Simulation summary

At the HSEsol+SOC level, KHfO$_3$ [C2/m] shows a mean atomic volume of 14 A^3/atom.
According to HSE06, Fe3GaGe2 [Cmmm] (remark: doubtful) has a mean atomic volume of 16 A^3/atom.